Computed values

CaScCu2Pb2 intermetallic (P-3m1, #164), +1.5% biaxial strain in the (0001) plane
functional: PBEsol
electronic density of states near the Fermi level (within about 0.2 eV): 0.471 states/eV per atom
average in-plane stress (σxx + σyy)/2 (tensile > 0): 1.829 GPa

Lu2N (lutetium nitride) (R-3m, #166)
functional: HISS
electronic density of states near the Fermi level (within about 0.2 eV): 0.614 states/eV per atom

Pd2CuSn4 intermetallic (R-3m, #166), at 4 GPa
functional: HISS
electronic density of states near the Fermi level (within about 0.2 eV): 0.259 states/eV per atom

SrRhGa intermetallic (P4/nmm, #129), +0.75% biaxial strain in the (001) plane
functional: OFR2
electronic density of states near the Fermi level (within about 0.2 eV): 0.276 states/eV per atom
energy relative to the unstrained structure: 0.486 meV atom⁻¹
average in-plane stress (σxx + σyy)/2 (tensile > 0): 0.961 GPa

D022 NbGa3, +0.8% uniaxial strain along [001]
functional: r2SCAN+rVV10
electronic density of states near the Fermi level (within about 0.2 eV): 0.137 states/eV per atom
energy relative to the unstrained structure: 0.756 meV atom⁻¹
tension-positive uniaxial stress: 2.047 GPa

Sc2Ru3Ga intermetallic (Cmmm, #65), on the lattice of Sc2Ru3Sn
functional: PBEsol
electronic density of states near the Fermi level (within about 0.2 eV): 0.991 states/eV per atom
Drude ħω_p (rms average over x, y and z): 4.902 eV
directionally averaged resistivity–mean free path product: 9.076 10⁻¹⁶ Ω m²

TiIn3N4 (Pm)
functional: PBEsol
electronic density of states near the Fermi level (within about 0.2 eV): 0.438 states/eV per atom
arithmetic mean of the Voigt and Reuss shear moduli: 41.03 GPa
Young's modulus (Voigt–Reuss–Hill average): 111.5 GPa
isotropic Poisson ratio (VRH): 0.359
longitudinal wave speed cL in a polycrystal: 5.452 km/s
transverse acoustic velocity vT in polycrystalline form: 2.558 km/s

HgHf2Ti (P4/mmm)
functional: HSE06
remark: doubtful
electronic density of states near the Fermi level (within about 0.2 eV): 0.661 states/eV per atom

VSi2 (vanadium silicide) (Cmcm, #63)
functional: LDA
electronic density of states near the Fermi level (within about 0.2 eV): 0.545 states/eV per atom

TiNi2In (Fm-3m)
functional: HSE06
electronic density of states near the Fermi level (within about 0.2 eV): 0.608 states/eV per atom
average band velocity magnitude at EF: 3.998 10⁵ m/s

In2Te (C2/m), -3% biaxial strain in the (001) plane
functional: SOGGA
electronic density of states near the Fermi level (within about 0.2 eV): 0.328 states/eV per atom
energy relative to the unstrained structure: 4.460 meV atom⁻¹
average in-plane stress (σxx + σyy)/2 (tensile > 0): -1.315 GPa

TaNi2Cu intermetallic (I-4m2, #119), on the lattice of ZrNi2Cu
functional: r²SCAN
electronic density of states near the Fermi level (within about 0.2 eV): 0.694 states/eV per atom
average band velocity magnitude at EF: 2.371 10⁵ m/s
spin polarisation near the Fermi level: 32.24 %
maximum local spin moment: 0.193 Bohr magnetons
Drude ħω_p (rms average over x, y and z): 3.685 eV
basal-plane Drude plasma energy ħω_p: 4.285 eV

Hf2Se3Te (P3m1, #156), -2.25% uniaxial strain along [1-100]
functional: r2SCAN+D3(BJ)
electronic density of states near the Fermi level (within about 0.2 eV): 0.153 states/eV per atom
energy relative to the unstrained structure: 4.575 meV atom⁻¹
tension-positive uniaxial stress: -2.410 GPa

WRu2Li intermetallic (Fm-3m, #225)
functional: revTPSS
electronic density of states near the Fermi level (within about 0.2 eV): 0.740 states/eV per atom
average band velocity magnitude at EF: 4.052 10⁵ m/s

Zr4N3 (zirconium nitride) (I4/mmm, #139)
functional: LDA
electronic density of states near the Fermi level (within about 0.2 eV): 0.506 states/eV per atom

Ti4MoAl3 intermetallic (P4/mmm, #123)
functional: HSE12s
electronic density of states near the Fermi level (within about 0.2 eV): 0.449 states/eV per atom

ZrIn3 intermetallic (I4/mmm, #139)
functional: PBEsol
electronic density of states near the Fermi level (within about 0.2 eV): 0.355 states/eV per atom
average band velocity magnitude at EF: 6.297 10⁵ m/s

NiCu3 (I4/mmm)
functional: LDA
electronic density of states near the Fermi level (within about 0.2 eV): 0.458 states/eV per atom
average band velocity magnitude at EF: 5.514 10⁵ m/s

3R-NbSe2, +0.5% biaxial strain in the (0001) plane
functional: GFN1-xTB (tight binding)
remark: doubtful: it relaxed to a cell whose proportions differ from the given one's by over 8%
electronic density of states near the Fermi level (within about 0.2 eV): 1.520 states/eV per atom
average band velocity magnitude at EF: 1.186 10⁵ m/s
energy relative to the unstrained structure: 0.466 meV atom⁻¹
average in-plane stress (σxx + σyy)/2 (tensile > 0): 0.520 GPa

Mg3Cu2Ag3 intermetallic (P-62m, #189)
functional: LDA (VWN)
electronic density of states near the Fermi level (within about 0.2 eV): 0.328 states/eV per atom

LaZrNi2Ge2 (lanthanum zirconium nickel germanide) (P-3m1, #164)
functional: HSE06
electronic density of states near the Fermi level (within about 0.2 eV): 0.343 states/eV per atom
arithmetic mean of the Voigt and Reuss shear moduli: 66.57 GPa
Young's modulus (Voigt–Reuss–Hill average): 167.8 GPa
elastic constant C11: 234.9 GPa
elastic constant C12: 80.83 GPa
elastic constant C13: 62.10 GPa

BaSrCu2Si2 (barium strontium copper silicide) (P-3m1, #164)
functional: HSE06
electronic density of states near the Fermi level (within about 0.2 eV): 0.529 states/eV per atom

Ru2Si (P-62m), on the lattice of Co2Si
functional: PBEsol+SOC
electronic density of states near the Fermi level (within about 0.2 eV): 0.590 states/eV per atom

Ca2AuAg intermetallic (Fm-3m, #225)
functional: vdW-DF2
electronic density of states near the Fermi level (within about 0.2 eV): 0.794 states/eV per atom
average band velocity magnitude at EF: 5.679 10⁵ m/s
Drude ħω_p (rms average over x, y and z): 5.770 eV
directionally averaged resistivity–mean free path product: 10.24 10⁻¹⁶ Ω m²

rutile-type IrO2, +2% uniaxial strain along [100], other dimensions held
functional: OFR2
electronic density of states near the Fermi level (within about 0.2 eV): 0.517 states/eV per atom
energy relative to the unstrained structure: 4.067 meV atom⁻¹
tension-positive uniaxial stress: 6.372 GPa

TiCu2Al (Fm-3m)
functional: HSE06
electronic density of states near the Fermi level (within about 0.2 eV): 0.335 states/eV per atom
average band velocity magnitude at EF: 6.413 10⁵ m/s

HfTaF6 (hafnium tantalum fluoride) (Fm-3m, #225), on the lattice of HfVF6
functional: r²SCAN
remark: doubtful: a missing or small moment may come from starting with too little spin, or none
electronic density of states near the Fermi level (within about 0.2 eV): 0.984 states/eV per atom

In3GaBi4 (P-4m2)
functional: vdW-DF2
electronic density of states near the Fermi level (within about 0.2 eV): 0.246 states/eV per atom

Nb8Ag (I4/mmm)
functional: r²SCAN
electronic density of states near the Fermi level (within about 0.2 eV): 0.932 states/eV per atom

NbMo2Se2Te4 (P3m1, #156), -4.5% biaxial strain in the (0001) plane
functional: LDA
electronic density of states near the Fermi level (within about 0.2 eV): 0.391 states/eV per atom

TiRh2Al3 intermetallic (P4/mmm, #123), +1.5% biaxial strain in the (001) plane
functional: HISS
electronic density of states near the Fermi level (within about 0.2 eV): 0.260 states/eV per atom
energy relative to the unstrained structure: 5.873 meV atom⁻¹
average in-plane stress (σxx + σyy)/2 (tensile > 0): 3.825 GPa

BaAu2Ni intermetallic (R-3m, #166)
functional: MS-B86bl
electronic density of states near the Fermi level (within about 0.2 eV): 0.592 states/eV per atom
average band velocity magnitude at EF: 4.758 10⁵ m/s